Simulation summary

## Pb3Sc4O9 (R3, No. 146)
PBEsol results
theoretical density: 7.131 g/cm^3
mean nearest-neighbor separation: 2.150 Å
a: 5.701 Å
unit cell dimension c: 23.46 Å
average distance from the Pb site to the atoms in its nearest-neighbour shell: 2.609 Å

## Mn3Ge (P6_3/mmc, No. 194), +1.6% strain applied along the [1-100] axis
SevenNet-0 (machine-learned potential) results
volume: 12.1 Å³ per atom

## Mo2GaC (C2/m, No. 12)
r2SCAN results
theoretical density: 8.517 g/cm^3
mean nearest-neighbor separation: 2.235 Å
a: 13.52 Å
unit-cell parameter b: 3.010 Å
unit cell dimension c: 5.287 Å
cell angle beta (conventional cell): 97.39 °
experiment: Mo2GaC (P63/mmc): density 8.79 g/cm³ (theoretical density from lattice parameters)

## Cd2Al3GaTe8 (C2)
PBEsol results
volume: 31.7 Å³ per atom

## Cu4AlGa (Pmc2_1, No. 26), in the Au4AlGa lattice
r2SCAN results
mean nearest-neighbor separation: 2.667 Å
average distance from the Cu site to the atoms in its nearest-neighbour shell: 2.899 Å

## NbWMn2 (Fm-3m, No. 225)
MACE-MPA-0 (machine-learned potential) results
remark: without LO-TO splitting
top zone-centre optical mode: 268 1/cm

## TaRu4Ge3 (I4/mmm, No. 139)
r2SCAN results
formation enthalpy: -0.28 eV/atom

## Zr3AlSe (Cmcm, No. 63), in the Zr3AlS lattice
PBEsol results
density of electronic states g(E) within roughly 0.2 eV on either side of the Fermi level: 0.800 states/eV per atom

## VSb2S6 (R3)
r²SCAN+D3(BJ) results
theoretical density: 3.988 g/cm^3
mean nearest-neighbor separation: 2.403 Å
a: 6.197 Å
unit cell dimension c: 18.29 Å
average distance from the Sb site to its 4 nearest neighbors: 2.581 Å

## Y3TaO7 (Cmcm, No. 63), -2% equibiaxial strain in (010)
r2SCAN results
harmonic mean of the directional hole effective masses: 1.768 mₑ
strain energy E_s: 11.96 meV atom⁻¹
average in-plane stress (σ_xx + σ_yy)/2 (tensile > 0): -7.145 GPa

## CrAu3 (Pm-3m, No. 221), two-up, one-down spin sequence
PBEsol results
magnetic moment per atom: 0.36 μ_B/atom

## Ti3Rh2In3 (P-62m)
LAK results
density of electronic states g(E) within roughly 0.2 eV on either side of the Fermi level: 0.442 states/eV per atom

## barium platinate (Cmcm, No. 63)
r2SCAN results
harmonic mean of the directional hole effective masses: 1.718 mₑ
Hill-averaged shear modulus G_H: 65.25 GPa
modulus of elasticity (Hill average): 171.5 GPa
ν_H: 0.314
longitudinal wave speed c_L in a polycrystal: 5.124 km/s

## Na2LiCu3Ge6 (R32)
PBEsol results
formation enthalpy: 0.15 eV/atom

## SrCa3S4 (Cmmm, No. 65)
BEEF-vdW results
volume: 24.9 Å³ per atom

## InSbTe3 (Cm, No. 8)
rev-vdW-DF2 results
density of electronic states g(E) within roughly 0.4 eV on either side of the Fermi level: 0.265 states/eV per atom
total energy with respect to the Cmc21-ordered phase: 4.209 meV atom⁻¹

## Si2CO6 (C222, No. 21)
r2SCAN results
theoretical density: 2.626 g/cm^3
mean nearest-neighbor separation: 1.477 Å
a: 4.884 Å
unit-cell parameter b: 8.105 Å
unit cell dimension c: 5.244 Å
average distance from the C site to its 4 nearest neighbors: 1.375 Å

## VCuSn2 (P4/mmm, No. 123)
optB88-vdW results
remark: not the ground state; doubtful
frequency of the lowest Γ-point optical mode (negative values denote imaginary frequencies): -31.45 1/cm

## CoWAs2 (P63/mmc)
SOGGA11 results
density of electronic states g(E) within roughly 0.2 eV on either side of the Fermi level: 0.569 states/eV per atom

## MnRh3Ga2 (P-3m1), spins 90° spiral
rev-vdW-DF2 results
magnetic moment per atom: 0.00 μ_B/atom

## V2RuIrRh8 (C2/m), +1.2% shear strain between [100] and [010]
HSE06 results
calculated VBM–CBM gap: 0.00 eV

## CaMg2Ru (Cmcm, No. 63)
r2SCAN results
formation enthalpy: 0.02 eV/atom

## Eu2Au4AgSn3 (P-4m2, No. 115)
PBEsol+SOC results
density of electronic states g(E) within roughly 0.2 eV on either side of the Fermi level: 1.106 states/eV per atom
largest local magnetic moment (spin contribution): 6.514 Bohr magnetons
maximum absolute local orbital moment: 0.364 Bohr magnetons

## MgZnPb (P6_3/mmc, No. 194)
PBEsol results
formation enthalpy: 0.06 eV/atom

## Ag2SnSTe2 (P3m1)
HSE06 results
compression modulus: 57 GPa

## CrRhGa (P3m1)
r2SCAN results
elastic constant C13: 83.44 GPa
elastic constant C33: 287.8 GPa
elastic constant C44: 64.04 GPa
largest local magnetic moment (spin contribution): 3.282 Bohr magnetons
ν_H: 0.321
longitudinal wave speed c_L in a polycrystal: 5.278 km/s

## Li8SF6 (R-3, No. 148)
PET-MAD-S 1.6+D3(BJ) (machine-learned potential) results
frequency of the lowest Γ-point optical mode (negative values denote imaginary frequencies): 139.1 1/cm

## K2In2O2TeS (Pmm2, No. 25)
r2SCAN results
formation enthalpy: -1.18 eV/atom

## VSSe (Cm, No. 8), (010)-layered antiferromagnetic order
r²SCAN+D3(BJ) results
theoretical density: 4.856 g/cm^3
mean nearest-neighbor separation: 2.383 Å

## TlBiSTe (R3m, No. 160)
SevenNet-0 (machine-learned potential) results
Hill-averaged shear modulus G_H: 11.06 GPa
modulus of elasticity (Hill average): 29.25 GPa
elastic constant C11: 48.28 GPa
elastic constant C12: 20.82 GPa
elastic constant C13: 20.69 GPa
elastic constant C33: 31.56 GPa

## HfTaMn2 (Fm-3m, No. 225)
PBEsol results
density of electronic states g(E) within roughly 0.4 eV on either side of the Fermi level: 0.865 states/eV per atom
spin polarization near the Fermi level: -16.47 %
largest local magnetic moment (spin contribution): 0.268 Bohr magnetons
total energy with respect to the P4/mmm-ordered phase: 5.722 meV atom⁻¹

## InGaAlSb3 (Cm, No. 8), -1.5% strain applied along the [001] axis
r2SCAN results
volume: 30.9 Å³ per atom